Calculated properties

At the r2SCAN+rVV10 level, BiSbTe3 [Pnma, #62] shows a hole conductivity effective mass (directional harmonic mean) of 0.205 m₀. As measured, BiSbTe3 (R-3m) has a hole mass of 0.14 m_e (single crystal, cyclotron mass, field normal to sample surface, p-type metallic sample, Shubnikov-de Haas oscillations). At the WC level, SrHfS3 (strontium hafnium sulfide) [P3m1, #156] shows a hole conductivity effective mass (directional harmonic mean) of 0.638 m₀. At the PBE level, ScAlGa2O6 [Cm] (remark: doubtful) shows a hole conductivity effective mass (directional harmonic mean) of 2.432 m₀. At the vdW-DF-cx level, h-BN [P63/mmc] (remark: doubtful) shows a hole conductivity effective mass (directional harmonic mean) of 0.889 m₀. According to PBEsol, Al3In2As4Sb [Cm, #8] (on the lattice of Ga2Al3As4Sb) has a hole conductivity effective mass (directional harmonic mean) of 0.180 m₀. According to PBE+D4, orthorhombic tridymite (silicon(IV) oxide) [C222_1, #20] (remark: doubtful) has a hole conductivity effective mass (directional harmonic mean) of 2.306 m₀. According to PBEsol, Zn3HgS3Se [P3m1, #156] (+2% uniaxial strain along [1-100]) has a hole conductivity effective mass (directional harmonic mean) of 0.317 m₀, an elastic strain energy of 1.698 meV per atom and a longitudinal stress in uniaxial tension (+) or compression (−) of 1.425 GPa. According to r2SCAN, ScInO3 [P3m1, #156] (remark: doubtful) has a hole conductivity effective mass (directional harmonic mean) of 1.316 m₀. According to r2SCAN+rVV10, TaAgK2S4 [Fddd, #70] has a hole conductivity effective mass (directional harmonic mean) of 1.382 m₀. According to GFN1-xTB (tight binding), anatase (titanium(IV) oxide) (-0.5% biaxial strain in the (110) plane) (remark: doubtful) has a hole conductivity effective mass (directional harmonic mean) of 1.193 m₀. Measurements on unstrained TiO2 (anatase, I41/amd) find a hole mass of 0.8 m_e. At the r2SCAN+D3(BJ)-ATM level, HfTiO4 (hafnium titanate) [Pmc2_1, #26] (-1.5% biaxial strain in the (100) plane) shows a hole conductivity effective mass (directional harmonic mean) of 3.992 m₀. At the PBE level, SnGeSi2O8 [C2] shows a hole conductivity effective mass (directional harmonic mean) of 3.498 m₀. At the PBE+D3(BJ) level, AlB3N3P [Pmm2, #25] (at 3 GPa) (remark: doubtful) shows a hole conductivity effective mass (directional harmonic mean) of 0.456 m₀. According to PBEsol+D3(BJ), CdZnSSe [P3m1] (+0.75% biaxial strain in the (0001) plane) has a hole conductivity effective mass (directional harmonic mean) of 0.289 m₀. According to PBEsol, MgCdZn2Te4 [Pm] has a hole conductivity effective mass (directional harmonic mean) of 0.281 m₀. At the LDA level, MoWS4 [Pm, #6] shows a hole conductivity effective mass (directional harmonic mean) of 0.666 m₀.